Formula & Space group & System & Functional & Remark & Result & experiment \\
\hline
Y$_3$AsS$_2$ & I4/mmm, #139 & - & r²SCAN & - & formation energy -2.1 eV/atom & - \\
Cs$_2$S (cesium sulfide) & P$\bar{3}$m1, #164 & - & r²SCAN, of the electrons alone, at long wavelengths & - & birefringence 0.094; refractive index 1.868 & - \\
ThC (thorium monocarbide) & Fm$\bar{3}$m, #225 & - & PET-OMat, Reuss's bound at 300 K (on a structure that the potential relaxed and DFT didn't) & - & Reuss bulk modulus at 300 K by a learned potential 127 GPa & bulk modulus 125 GPa \\
BiBr & C2/m & - & r²SCAN+rVV10 & - & hole mass in the heaviest direction 1.00 mₑ; holes' distance to the next band at their edge 0.25 eV; electrons' least distance to the next band, among the states near their edge 0.24 eV; holes' least distance to the next band, among the states near their edge 0.16 eV & - \\
AgAl$_2$AsSe$_2$ & I$\bar{4}$m2, #119 & - & HSE & - & calculated least direct gap 1.89 eV & - \\
Ta$_2$W & I4/mmm, #139 & - & isotropic Eliashberg theory in PBEsol & - & superconducting temperature by isotropic Eliashberg theory 1.5 K & - \\
K$_3$In$_5$Se$_8$ & P422, #89 & - & r²SCAN+rVV10 & - & density 4.96 g/cm³; energy above competing phases 26 meV/atom; cohesive energy 3.32 eV/atom & - \\
CsLaZr$_2$O$_6$ & Pmc2$_1$, #26 & temperature: 300 & GGA-PBEsol & - & lattice thermal conductivity in its best direction at 300 K by the Boltzmann equation in PBEsol 2.59 W/(m K); mean lattice thermal conductivity with one isotope of each element at 300 K by the Boltzmann equation in PBEsol 2.29 W/(m K); share of the heat-carrying phonons' scattering that is by four-phonon collisions at 300 K by the Boltzmann equation in PBEsol 11 %; free path beyond which half of the heat is carried at 300 K by the Boltzmann equation in PBEsol 19.3 nm & - \\
KInSiTe$_4$ & I$\bar{4}$, #82 & - & r²SCAN & - & volume 38 Å³/atom & - \\
NaSbO3 & Pm-3m & - & a calculation of effective masses (r²SCAN on HSE06's structure, without spin-orbit coupling) & - & mean hole mass 1.67 mₑ; density-of-states mass of the electrons 0.17 mₑ; electron mass in the lightest direction 0.18 mₑ; electron mass in the heaviest direction 0.18 mₑ; electrons' distance to the next band at their edge 5.00 eV; density-of-states mass of the holes 8.09 mₑ & - \\
Cr(SH)S & R3m, #160 & - & r²SCAN+rVV10 & - & density-of-states mass of the electrons 2.80 mₑ; electron mass in the lightest direction 1.05 mₑ; electron mass in the heaviest direction 1.09 mₑ; electrons' distance to the next band at their edge 0.90 eV; density-of-states mass of the holes 11.48 mₑ; hole mass in the lightest direction 2.93 mₑ & - \\
Li$_3$LaSb$_2$ & P$\bar{3}$m1, #164 & - & r²SCAN+rVV10 with independent particles and G0W0's gap, where absorption reaches 1 per μm & by direct transitions alone, 0.83 eV above the indirect gap & photon energy at which absorption reaches 1 per μm 1.20 eV & - \\
KLaO$_2$ & R$\bar{3}$m, #166 & - & r²SCAN & - & highest vibration at Γ, without the longitudinal shift 419 cm⁻¹; strongest Raman line between 120 and 400 cm⁻¹ 280 cm⁻¹; scattering efficiency of the strongest Raman line between 120 and 400 cm⁻¹ 251.0 10⁻⁹ per cm and steradian; scattering efficiency of all the Raman lines between 120 and 400 cm⁻¹, longitudinal ones aside 251.0 10⁻⁹ per cm and steradian; share of the strongest Raman line between 120 and 400 cm⁻¹ in the spectrum's area 96 % & - \\
KCaI3 & Pnma & - & G₀W₀@r²SCAN (with r²SCAN's spin-orbit coupling added) & - & calculated least direct gap by G0W0 with spin-orbit coupling 6.35 eV; calculated excess of the least direct gap over the band gap by G0W0 with spin-orbit coupling 0.00 eV & - \\
Rb$_2$(N$_3$)Cl & I4/mmm, #139 & - & HSE & - & calculated least direct gap 5.73 eV & - \\
Li$_3$Al & I4/mmm, #139 & - & r²SCAN with the coupling to phonons & - & Sommerfeld coefficient γ in r2SCAN 5.10 mJ/(mol K²) & - \\